trigonal Ni₂In₃ in P3̄m1, no. 164 by r2SCAN => solar absorptivity of a planar surface 45 %, Q_LSP (−ε′/ε″) at 532 nm 0.00, 532 nm reflectivity 49 %, visible light transmission (VLT) at 10 nm film thickness 25 %, polarised reflectance contrast ΔR at 532 nm 2 points, second-highest principal plasma energy divided by the highest 1
orthorhombic Mg₂Ga in Pnma, no. 62 by r2SCAN => solar absorptivity of a planar surface 24 %, Q_LSP (−ε′/ε″) at 350 nm 2.08, 350 nm reflectivity 80 %, visible light transmission (VLT) at 10 nm film thickness 12 %, polarised reflectance contrast ΔR at 350 nm 2 points, second-highest principal plasma energy divided by the highest 0.85
tetragonal BaCdPb₃ in I4mm, no. 107 by r2SCAN => solar absorptivity of a planar surface 40 %, Q_LSP (−ε′/ε″) at 532 nm 0.17, 532 nm reflectivity 60 %, visible light transmission (VLT) at 10 nm film thickness 17 %, polarised reflectance contrast ΔR at 532 nm 0 points
tetragonal BaBiTe₃ in P4/nmm, no. 129 by r2SCAN => solar absorptivity of a planar surface 40 %, Q_LSP (−ε′/ε″) at 633 nm 0.48, 633 nm reflectivity 59 %, visible light transmission (VLT) at 10 nm film thickness 58 %
hexagonal HfRhGa in P6̄2m, no. 189 by r2SCAN => solar absorptivity of a planar surface 49 %, Q_LSP (−ε′/ε″) at 300 nm 0.00, 300 nm reflectivity 48 %, visible light transmission (VLT) at 10 nm film thickness 20 %, polarised reflectance contrast ΔR at 300 nm 7 points, second-highest principal plasma energy divided by the highest 0.57
cubic PtGaGe in F4̄3m, no. 216 by r2SCAN => solar absorptivity of a planar surface 35 %, Q_LSP (−ε′/ε″) at 633 nm 0.40, 633 nm reflectivity 59 %, visible light transmission (VLT) at 10 nm film thickness 30 %
Y2C electride in R-3m by r2SCAN+rVV10 => solar absorptivity of a planar surface 62 %, Q_LSP (−ε′/ε″) at 633 nm 0.00, 633 nm reflectivity 39 %, visible light transmission (VLT) at 10 nm film thickness 46 %, polarised reflectance contrast ΔR at 633 nm 6 points, avg. imaginary dielectric constant from band-to-band transitions (800–2500 nm) 12.3
rhombohedral Zr₃In₂Pb₃C₂ in R3̄m, no. 166 by r2SCAN => solar absorptivity of a planar surface 32 %, Q_LSP (−ε′/ε″) at 532 nm 0.43, 532 nm reflectivity 67 %, visible light transmission (VLT) at 10 nm film thickness 13 %
ZrFe2Si2 in I4/mmm by r2SCAN => solar absorptivity of a planar surface 44 %, visible light transmission (VLT) at 200 nm film thickness 0.0 %, 633 nm reflectivity 58 %, Q_LSP (−ε′/ε″) at 633 nm 0.00, polarised reflectance contrast ΔR at 633 nm 5 points
orthorhombic KAc₂SbTe₅ in Pmm2, no. 25 by r2SCAN+rVV10 => solar absorptivity of a planar surface 48 %, Q_LSP (−ε′/ε″) at 633 nm 0.28, 633 nm reflectivity 52 %, visible light transmission (VLT) at 10 nm film thickness 75 %, polarised reflectance contrast ΔR at 633 nm 45 points, second-highest principal plasma energy divided by the highest 0.95
tetragonal SrMg₃Ga in P4/nmm, no. 129 by r2SCAN => solar absorptivity of a planar surface 33 %, Q_LSP (−ε′/ε″) at 300 nm 2.35, 300 nm reflectivity 76 %, visible light transmission (VLT) at 10 nm film thickness 18 %
orthorhombic Sr₃CaTl₂N₂ in Amm2, no. 38 by r2SCAN => solar absorptivity of a planar surface 53 %, Q_LSP (−ε′/ε″) at 633 nm 0.00, 633 nm reflectivity 45 %, visible light transmission (VLT) at 10 nm film thickness 50 %